Calculated properties

HSE predicts that NiAgCu2 (I-4m2) has a DOS within ~0.2 eV of EF of 0.311 states/eV per atom and a mean Fermi velocity ⟨vF⟩ of 8.821 10⁵ m/s.

GGA-PBEsol gives trigonal Hf₄Al₂CB (P3̄m1, No. 164) (remark: without LO-TO splitting) an ω_max(Γ) of 590 1/cm.

GGA-PBEsol gives orthorhombic CoPdNi₄ (Cmmm, No. 65) ((001) biaxial strain, ε∥ = +2.25%, ε⊥ = 0) a minimum optical phonon frequency ω_min at the Γ point (imaginary modes negative) of 136.8 1/cm.

PBEsol+DMFT gives Hf2Ta3NbN6 (P-6m2) a largest long-lived d-shell local moment in the paramagnetic state of 0.052 μB, a largest instantaneous d-electron local moment of 1.574 μB and a ratio of the quasiparticle effective mass to the band mass of 1.005.

GGA-PBEsol predicts that CdInGaSe2Te2 (C2) has a volume of 30.2 Å³ per atom.

DD-RSH-CAM predicts that rhombohedral CdAlSbSe (R3m, No. 160) has a computed bandgap energy of 1.41 eV.

r²SCAN predicts that monoclinic Hg₄S₂SeTe (Cm, No. 8) has an average distance d_avg from Hg to the 4 nearest atoms of 2.672 Å.

PET-OMat-S (machine-learned potential) predicts that ScInN2 (P4mm) has a minimum optical phonon frequency ω_min at the Γ point (imaginary modes negative) of 81.99 1/cm.

HSE gives tetragonal CaCo₂SiSn (I4mm, No. 107) (remark: without LO-TO splitting) an ω_max(Γ) of 407 1/cm.

GGA-PBEsol gives Cd3Zn2S4Se (R3m) a directional harmonic mean hole mass ⟨1/mh*⟩⁻¹ of 0.329 mₑ, a Voigt–Reuss–Hill shear modulus of 20.62 GPa, a Young's modulus (Voigt–Reuss–Hill average) of 55.81 GPa, a C11 of 92.97 GPa and a C12 of 45.82 GPa.

GGA-PBEsol gives Ba2Mg2As2O (I4/mmm) a C33 of 66.52 GPa, a C44 of 21.05 GPa, a Hill-averaged Poisson ratio of 0.214, a longitudinal sound speed in the polycrystalline material of 4.167 km/s, an aggregate shear-wave velocity VS of 2.514 km/s and a θD from the mean sound velocity of 290.2 K.

DD-RSH-CAM+SOC gives Mg2CdZn2Te5 (R3m) a computed lowest direct bandgap of 2.200 eV.

r2SCAN+SOC predicts that orthorhombic Mo₂RuNi (Pmm2, No. 25) has a DOS within ~0.2 eV of EF of 0.972 states/eV per atom and a mean Fermi velocity ⟨vF⟩ of 3.565 10⁵ m/s.

r2SCAN+SOC gives monoclinic NaMgCuSe₂ (P2/c, No. 13) a computed bandgap energy of 2.44 eV.

BLYP predicts that tetragonal AgIn₃Sb₂Te₂ (P4̄m2, No. 115) ((001) biaxial strain, ε∥ = +3%, ε⊥ = 0) has an E_strained − E_unstrained of 12.89 meV atom⁻¹ and an average in-plane stress (tensile positive) of 1.686 GPa.

Measurements on GaS (P63/mmc) find a refractive index of 2.715 (at 633 nm). Measurements on GaS (hexagonal, P63/mmc) find an electronic permittivity of 6.7 (in the basal plane). r2SCAN+D4 predicts that GaS (Pnnm) has a minimum optical phonon frequency ω_min at the Γ point (imaginary modes negative) of 65.96 1/cm, an average ε∞ of 6.473 and a directionally averaged long-wavelength refractive index of 2.544.